First-principles data

At the ωB97M-V//ωB97X-D3(BJ) level, gaseous MoCl4(PMe3)⁻ (anion of: tetrachloro(trimethylphosphine)molybdenum) shows a 2S+1 (ground state) of 4. At the ωB97M-V//ωB97X-D3(BJ) level, gaseous Ru(allyl)Br (name: (allyl)bromoruthenium) shows a 2S+1 (ground state) of 3.